Relaxed structures from a DFT study of Cr on Si's site at the 90° Shockley partial in Si (Fd-3m)

They can include metastable forms and reference structures, such as a clean host or a free molecule. Learned potentials proposed many of the starting structures, and made any amorphous part.

The defect in the dipole's cell (CrSi575, charge +2, net moment 2 μB), relaxed in r2SCAN:
576
Lattice="18.8602 -18.9094 0.0129 21.0645 18.9094 -0.0214 0 0 15.3992" pbc="T T T"
Si 21.819 -15.351 0.014
Si 21.728 -12.991 0.011
Si 17.266 -12.225 0.008
Si 23.916 -12.162 0.012
Si 10.543 -9.87 0.012
Si 17.251 -9.854 0.009
Si 23.899 -9.817 0.011
Si 19.48 -9.063 0.011
Si 19.523 -6.699 0.014
Si 26.137 -6.697 0.01
Si 8.266 -5.883 0.007
Si 15.073 -5.905 0.006
Si 21.753 -5.903 0.013
Si 28.351 -5.946 0.031
Si 15.176 -3.537 0.008
Si 21.867 -3.544 0.018
Si 3.686 -2.756 0.013
Si 17.451 -2.763 0.011
Si 24.102 -2.746 0.017
Si 17.749 -0.412 0.02
Si 24.37 -0.395 0.008
Si 1.071 0.392 0.011
Si 19.988 0.394 0.007
Si 20.257 2.747 0.015
Si 26.956 2.742 0.02
Si 7.335 2.791 0.001
Si 13.743 2.89 0.02
Si 22.502 3.548 0.018
Si 15.953 3.597 0.011
Si 16.017 5.933 0.011
Si 22.614 5.908 0.01
Si 29.328 5.865 0.032
Si 31.586 6.635 -0.004
Si 18.226 6.705 0.006
Si 24.854 6.69 0.015
Si 11.646 9.066 -0.01
Si 18.253 9.054 0.003
Si 24.893 9.056 0.004
Si 13.857 9.816 0.02
Si 20.461 9.845 -0.002
Si 27.127 9.837 0.012
Si 13.845 12.149 0.047
Si 20.431 12.202 -0.01
Si 27.108 12.212 -0.003
Si 22.639 12.994 -0.01
Si 22.54 15.354 -0.017
Si 28.41 -3.607 0.059
Si 30.622 -2.903 0.115
Si 3.34 -0.398 0.071
Si 7.628 0.428 0.071
Si 29.254 3.482 0.069
Si 13.353 0.607 0.268
Si 31.07 -0.637 0.531
Si 11.136 0.613 1.258
Si 33.344 -0.588 1.57
Si 11.727 -3.429 1.807
Si 10.574 2.865 1.762
Si 16.295 -16.157 1.918
Si 18.503 -15.354 1.93
Si 18.407 -12.995 1.931
Si 25.018 -12.957 1.923
Si 13.884 -12.268 1.928
Si 20.618 -12.204 1.933
Si 13.889 -9.873 1.924
Si 20.593 -9.844 1.933
Si 27.188 -9.817 1.911
Si 16.129 -9.072 1.936
Si 29.41 -9.098 1.929
Si 9.431 -9.041 1.94
Si 22.803 -9.044 1.937
Si 29.413 -6.778 1.941
Si 16.17 -6.694 1.942
Si 22.839 -6.69 1.939
Si 9.44 -6.636 1.928
Si 18.418 -5.914 1.941
Si 25.056 -5.908 1.933
Si 11.693 -5.829 1.868
Si 25.15 -3.554 1.943
Si 4.839 -3.531 1.942
Si 18.529 -3.548 1.948
Si 33.754 -2.876 1.884
Si 20.78 -2.754 1.942
Si 14.066 -2.707 1.913
Si 21.027 -0.398 1.948
Si 27.586 -0.419 1.937
Si 23.277 0.407 1.929
Si 37.687 0.395 1.874
Si 16.967 2.747 1.942
Si 4.067 2.762 1.929
Si 23.594 2.756 1.946
Si 32.715 3.365 1.904
Si 19.191 3.54 1.942
Si 6.222 3.608 1.904
Si 12.71 3.726 1.924
Si 32.709 5.786 1.906
Si 19.298 5.898 1.933
Si 25.969 5.897 1.943
Si 12.732 6.035 1.932
Si 14.951 6.729 1.935
Si 21.52 6.696 1.935
Si 8.339 6.769 1.864
Si 28.261 9.048 1.94
Si 14.959 9.057 1.941
Si 21.56 9.057 1.927
Si 17.159 9.84 1.927
Si 23.782 9.85 1.928
Si 17.128 12.185 1.92
Si 23.762 12.215 1.92
Si 19.321 12.983 1.916
Si 25.985 13.012 1.922
Si 19.223 15.334 1.905
Si 21.407 16.143 1.905
Si 21.066 18.499 1.903
Si 31.609 -6.017 2.004
Si 27.366 -2.781 1.969
Si 7.065 -2.706 1.953
Si 14.535 -0.377 2.016
Si 4.472 0.414 1.992
Si 16.756 0.392 1.972
Si 30.366 2.648 2.005
Si 25.872 3.528 1.961
Si 28.23 6.655 1.97
Si 31.593 -3.692 2.064
Si 6.786 -0.34 2.104
Si 29.801 0.336 2.271
Si 11.237 -0.344 3.467
Si 34.255 0.343 3.621
Si 36.563 -0.42 3.749
Si 9.464 3.682 3.697
Si 15.054 -13.015 3.849
Si 26.089 -9.07 3.843
Si 12.777 -9.038 3.843
Si 12.798 -6.637 3.824
Si 34.816 -3.599 3.847
Si 10.667 -2.652 3.755
Si 1.09 0.404 3.828
Si 26.521 0.377 3.841
Si 33.975 2.701 3.808
Si 13.682 2.779 3.832
Si 36.199 3.528 3.82
Si 9.444 6.007 3.768
Si 31.604 6.628 3.843
Si 18.244 9.031 3.847
Si 20.424 12.192 3.841
Si 27.151 12.263 3.845
Si 16.026 12.962 3.843
Si 22.629 12.987 3.84
Si 22.527 15.346 3.83
Si 18.113 16.146 3.816
Si 19.629 -16.146 3.857
Si 21.821 -15.346 3.864
Si 21.723 -12.992 3.86
Si 17.279 -12.219 3.856
Si 23.919 -12.196 3.858
Si 10.548 -9.875 3.856
Si 17.26 -9.852 3.857
Si 23.888 -9.85 3.859
Si 19.485 -9.064 3.859
Si 19.526 -6.702 3.862
Si 26.098 -6.74 3.858
Si 28.314 -6.039 3.858
Si 15.061 -5.877 3.866
Si 21.751 -5.906 3.863
Si 8.329 -5.802 3.862
Si 28.339 -3.731 3.871
Si 15.137 -3.499 3.875
Si 21.86 -3.548 3.866
Si 8.317 -3.387 3.853
Si 3.664 -2.762 3.857
Si 24.085 -2.756 3.865
Si 17.432 -2.75 3.877
Si 3.325 -0.404 3.861
Si 17.725 -0.399 3.941
Si 24.303 -0.401 3.861
Si 13.436 0.42 3.909
Si 19.99 0.395 3.907
Si 20.264 2.748 3.871
Si 26.976 2.709 3.892
Si 7.287 2.893 3.857
Si 15.901 3.542 3.861
Si 22.508 3.548 3.871
Si 29.35 5.825 3.905
Si 15.994 5.893 3.858
Si 22.622 5.912 3.861
Si 18.208 6.68 3.856
Si 24.863 6.701 3.862
Si 11.64 6.768 3.854
Si 11.64 9.088 3.861
Si 24.909 9.075 3.852
Si 13.862 9.807 3.87
Si 20.45 9.834 3.85
Si 27.148 9.874 3.856
Si 13.852 12.129 3.892
Si 30.479 -2.88 3.993
Si 29.312 3.423 3.963
Si 7.694 0.603 4.122
Si 29.923 -0.628 4.475
Si 9.901 0.603 5.123
Si 27.733 -0.605 5.565
Si 10.439 2.849 5.63
Si 11.718 -3.439 5.741
Si 33.442 -0.426 5.657
Si 37.69 0.397 5.679
Si 8.351 6.747 5.718
Si 19.223 15.344 5.743
Si 21.093 18.51 5.726
Si 16.286 -16.155 5.774
Si 18.497 -15.36 5.785
Si 18.402 -12.999 5.786
Si 25.014 -12.944 5.798
Si 13.936 -12.21 5.777
Si 20.614 -12.211 5.788
Si 20.586 -9.852 5.788
Si 13.915 -9.834 5.768
Si 27.193 -9.828 5.765
Si 9.434 -9.05 5.785
Si 16.151 -9.052 5.782
Si 22.795 -9.059 5.784
Si 29.401 -9.066 5.795
Si 16.188 -6.684 5.782
Si 22.825 -6.71 5.79
Si 29.405 -6.743 5.804
Si 9.441 -6.648 5.783
Si 31.615 -6.013 5.822
Si 18.433 -5.909 5.788
Si 25.037 -5.938 5.785
Si 11.689 -5.836 5.763
Si 25.107 -3.6 5.793
Si 4.82 -3.542 5.776
Si 18.547 -3.548 5.792
Si 27.317 -2.888 5.78
Si 20.798 -2.752 5.797
Si 33.715 -2.79 5.756
Si 7.034 -2.705 5.769
Si 14.028 -2.701 5.824
Si 21.086 -0.401 5.818
Si 4.302 0.407 5.82
Si 23.328 0.404 5.816
Si 16.952 2.743 5.793
Si 4.063 2.773 5.781
Si 23.602 2.757 5.796
Si 19.183 3.534 5.791
Si 25.872 3.534 5.798
Si 32.853 3.51 5.769
Si 6.226 3.628 5.801
Si 12.654 3.58 5.758
Si 12.699 5.926 5.767
Si 19.293 5.896 5.784
Si 25.971 5.902 5.787
Si 32.78 5.882 5.765
Si 14.917 6.68 5.78
Si 21.518 6.69 5.784
Si 28.226 6.672 5.8
Si 14.945 9.017 5.786
Si 21.557 9.052 5.776
Si 28.26 9.057 5.78
Si 17.149 9.812 5.767
Si 23.78 9.843 5.775
Si 17.131 12.157 5.753
Si 23.755 12.209 5.766
Si 19.316 12.985 5.759
Si 25.976 13.003 5.766
Si 21.412 16.148 5.751
Si 31.595 -3.691 5.86
Si 6.517 -0.373 5.884
Si 16.598 0.399 5.866
Si 30.629 2.686 5.864
Si 14.273 -0.34 5.957
Si 31.264 0.381 6.072
Si 9.811 -0.376 7.311
Si 34.835 -3.642 7.644
Si 10.416 -2.683 7.597
Si 36.728 -0.414 7.639
Si 26.839 0.341 7.609
Si 34.529 0.378 7.56
Si 9.459 3.675 7.59
Si 9.436 5.999 7.646
Si 19.618 -16.152 7.717
Si 21.813 -15.353 7.72
Si 15.063 -13.001 7.71
Si 21.725 -12.992 7.715
Si 17.285 -12.207 7.714
Si 23.914 -12.163 7.715
Si 10.553 -9.866 7.714
Si 17.262 -9.839 7.713
Si 23.897 -9.818 7.714
Si 12.789 -9.057 7.696
Si 19.489 -9.054 7.715
Si 26.107 -9.036 7.691
Si 12.822 -6.671 7.676
Si 19.531 -6.69 7.719
Si 26.136 -6.695 7.709
Si 8.267 -5.883 7.706
Si 15.079 -5.901 7.709
Si 21.761 -5.898 7.719
Si 28.35 -5.932 7.727
Si 28.405 -3.588 7.733
Si 8.19 -3.509 7.696
Si 15.181 -3.533 7.712
Si 21.878 -3.536 7.726
Si 3.682 -2.753 7.715
Si 17.458 -2.76 7.718
Si 24.117 -2.744 7.722
Si 17.764 -0.411 7.734
Si 24.504 -0.403 7.682
Si 1.05 0.392 7.728
Si 20.012 0.391 7.73
Si 20.263 2.745 7.718
Si 27.031 2.707 7.682
Si 34.006 2.704 7.698
Si 7.332 2.791 7.702
Si 13.74 2.89 7.721
Si 22.508 3.542 7.718
Si 29.331 3.453 7.722
Si 36.216 3.542 7.697
Si 15.95 3.598 7.713
Si 29.361 5.846 7.708
Si 16.015 5.934 7.71
Si 22.618 5.904 7.71
Si 31.611 6.641 7.694
Si 11.641 6.743 7.687
Si 18.223 6.709 7.706
Si 24.858 6.686 7.71
Si 11.642 9.068 7.696
Si 18.25 9.058 7.7
Si 24.895 9.054 7.702
Si 13.861 9.8 7.708
Si 20.458 9.849 7.697
Si 27.128 9.84 7.704
Si 13.852 12.124 7.72
Si 20.427 12.206 7.688
Si 27.108 12.214 7.694
Si 16.038 12.932 7.669
Si 22.635 13 7.69
Si 22.535 15.36 7.684
Si 18.124 16.132 7.665
Si 30.62 -2.875 7.818
Si 3.325 -0.397 7.78
Si 7.625 0.428 7.771
Si 13.35 0.607 7.969
Si 31.193 -0.625 8.209
Si 11.133 0.613 8.957
Si 33.354 -0.624 9.306
Si 11.726 -3.428 9.507
Si 10.573 2.865 9.462
Si 16.285 -16.168 9.646
Si 18.495 -15.359 9.645
Si 18.403 -12.999 9.64
Si 25.018 -12.955 9.626
Si 13.89 -12.263 9.635
Si 20.616 -12.203 9.639
Si 13.894 -9.869 9.63
Si 20.597 -9.842 9.638
Si 27.188 -9.812 9.614
Si 16.133 -9.068 9.64
Si 29.404 -9.082 9.635
Si 9.434 -9.041 9.638
Si 22.808 -9.038 9.641
Si 29.41 -6.757 9.645
Si 16.176 -6.69 9.646
Si 22.853 -6.683 9.643
Si 9.441 -6.637 9.627
Si 18.425 -5.909 9.645
Si 25.072 -5.894 9.638
Si 11.694 -5.828 9.569
Si 4.836 -3.531 9.642
Si 25.181 -3.539 9.649
Si 33.792 -2.906 9.585
Si 14.065 -2.706 9.613
Si 23.401 0.39 9.626
Si 37.641 0.379 9.635
Si 23.624 2.747 9.631
Si 4.067 2.762 9.632
Si 16.966 2.75 9.642
Si 32.734 3.376 9.629
Si 19.191 3.543 9.64
Si 25.903 3.506 9.619
Si 6.222 3.609 9.606
Si 12.708 3.727 9.624
Si 32.72 5.794 9.618
Si 19.297 5.901 9.631
Si 25.983 5.882 9.624
Si 12.732 6.035 9.633
Si 14.95 6.731 9.635
Si 21.519 6.697 9.631
Si 28.238 6.657 9.638
Si 8.339 6.772 9.567
Si 28.264 9.049 9.626
Si 14.959 9.058 9.639
Si 21.559 9.059 9.624
Si 17.157 9.845 9.625
Si 23.782 9.85 9.623
Si 17.124 12.19 9.617
Si 23.761 12.216 9.617
Si 19.318 12.986 9.613
Si 25.984 13.011 9.62
Si 19.215 15.338 9.599
Si 21.401 16.145 9.608
Si 21.038 18.497 9.63
Si 31.628 -6.067 9.678
Si 31.648 -3.763 9.702
Si 18.542 -3.543 9.654
Si 27.405 -2.761 9.667
Si 7.063 -2.706 9.653
Si 20.8 -2.749 9.651
Si 14.533 -0.377 9.715
Si 21.105 -0.398 9.652
Si 27.723 -0.416 9.666
Si 4.47 0.414 9.694
Si 16.752 0.395 9.671
Si 30.394 2.69 9.699
Si 6.785 -0.341 9.804
Si 29.955 0.368 9.881
Si 11.235 -0.344 11.165
Si 9.465 3.683 11.397
Si 12.775 -9.039 11.545
Si 26.108 -9.037 11.546
Si 12.797 -6.638 11.525
Si 10.665 -2.652 11.454
Si 36.449 -0.45 11.502
Si 34.009 0.158 11.504
Si 1.09 0.401 11.535
Si 33.897 2.579 11.548
Si 13.683 2.779 11.53
Si 36.137 3.461 11.54
Si 9.446 6.008 11.467
Si 31.597 6.632 11.545
Si 24.87 6.694 11.546
Si 18.241 9.036 11.546
Si 24.911 9.069 11.543
Si 20.45 9.835 11.548
Si 27.149 9.869 11.548
Si 20.421 12.193 11.539
Si 27.151 12.259 11.541
Si 22.628 12.984 11.539
Si 22.522 15.341 11.531
Si 18.121 16.141 11.523
Si 19.634 -16.148 11.563
Si 21.825 -15.341 11.568
Si 15.021 -13.064 11.558
Si 21.73 -12.986 11.562
Si 17.253 -12.245 11.562
Si 23.927 -12.182 11.56
Si 10.547 -9.873 11.56
Si 17.25 -9.87 11.56
Si 23.905 -9.83 11.561
Si 19.48 -9.071 11.561
Si 19.532 -6.704 11.564
Si 26.138 -6.697 11.563
Si 28.354 -5.952 11.57
Si 15.059 -5.877 11.566
Si 21.762 -5.899 11.566
Si 8.328 -5.803 11.56
Si 28.424 -3.616 11.581
Si 34.825 -3.607 11.568
Si 15.137 -3.499 11.574
Si 21.888 -3.539 11.572
Si 8.316 -3.388 11.551
Si 30.637 -2.9 11.633
Si 3.661 -2.765 11.558
Si 17.431 -2.748 11.574
Si 24.127 -2.738 11.575
Si 3.325 -0.407 11.563
Si 17.732 -0.398 11.63
Si 24.432 -0.391 11.594
Si 13.433 0.421 11.606
Si 20.004 0.394 11.583
Si 26.705 0.395 11.606
Si 20.272 2.749 11.562
Si 26.977 2.745 11.582
Si 7.29 2.893 11.556
Si 15.9 3.547 11.561
Si 22.519 3.544 11.553
Si 29.272 3.49 11.62
Si 15.993 5.899 11.56
Si 22.627 5.909 11.552
Si 29.338 5.868 11.587
Si 18.208 6.684 11.554
Si 11.641 6.772 11.554
Si 11.641 9.093 11.56
Si 13.865 9.805 11.573
Si 13.858 12.126 11.595
Si 16.031 12.957 11.552
Si 31 -0.591 11.755
Si 7.699 0.603 11.82
Si 9.904 0.604 12.823
Si 10.442 2.849 13.329
Si 11.716 -3.438 13.439
Si 37.671 0.367 13.371
Si 8.357 6.755 13.416
Si 21.087 18.5 13.425
Si 16.276 -16.183 13.472
Si 18.488 -15.368 13.483
Si 18.399 -13.006 13.485
Si 25.02 -12.939 13.496
Si 13.886 -12.263 13.478
Si 20.613 -12.207 13.486
Si 13.892 -9.871 13.467
Si 20.594 -9.844 13.487
Si 27.203 -9.817 13.463
Si 16.132 -9.075 13.48
Si 9.429 -9.047 13.485
Si 22.807 -9.04 13.483
Si 29.411 -9.049 13.492
Si 16.178 -6.7 13.479
Si 22.853 -6.682 13.49
Si 29.423 -6.721 13.504
Si 9.438 -6.646 13.482
Si 31.638 -5.998 13.531
Si 18.425 -5.918 13.484
Si 25.074 -5.889 13.487
Si 11.686 -5.836 13.462
Si 18.543 -3.555 13.486
Si 4.822 -3.548 13.474
Si 25.187 -3.533 13.5
Si 20.795 -2.753 13.488
Si 27.428 -2.778 13.516
Si 7.034 -2.707 13.467
Si 14.025 -2.701 13.521
Si 33.794 -2.693 13.475
Si 21.078 -0.4 13.497
Si 27.813 -0.442 13.537
Si 4.314 0.408 13.514
Si 23.316 0.41 13.487
Si 16.954 2.744 13.489
Si 4.072 2.774 13.479
Si 23.593 2.763 13.491
Si 32.733 3.398 13.478
Si 19.187 3.535 13.482
Si 25.856 3.55 13.494
Si 6.233 3.632 13.499
Si 12.656 3.58 13.457
Si 32.714 5.808 13.471
Si 12.701 5.926 13.465
Si 19.295 5.897 13.48
Si 25.962 5.913 13.485
Si 14.916 6.686 13.485
Si 21.521 6.688 13.477
Si 28.216 6.682 13.502
Si 14.943 9.026 13.495
Si 21.559 9.051 13.472
Si 28.254 9.063 13.482
Si 17.15 9.811 13.472
Si 23.783 9.838 13.471
Si 17.13 12.154 13.462
Si 23.757 12.203 13.463
Si 19.318 12.979 13.463
Si 25.978 12.997 13.465
Si 19.22 15.334 13.451
Si 21.41 16.141 13.455
Si 31.685 -3.669 13.565
Cr 32.714 -0.454 13.574
Si 6.524 -0.374 13.58
Si 16.595 0.4 13.553
Si 30.412 2.681 13.561
Si 14.271 -0.339 13.651
Si 30.139 0.325 13.824
Si 9.813 -0.375 15.011
Si 34.468 0.279 15.145
Si 10.416 -2.683 15.296
Si 36.696 -0.436 15.321
Si 9.462 3.675 15.288
Si 9.439 6 15.343
Si 19.626 -16.154 15.407
Si 15.039 -13.032 15.402
Si 12.78 -9.064 15.392
Si 26.108 -9.037 15.388
Si 12.817 -6.676 15.372
Si 34.823 -3.642 15.358
Si 8.191 -3.509 15.395
Si 26.629 0.394 15.388
Si 33.961 2.62 15.374
Si 36.176 3.504 15.377
Si 11.645 6.742 15.383
Si 16.038 12.932 15.38
Si 18.122 16.118 15.378
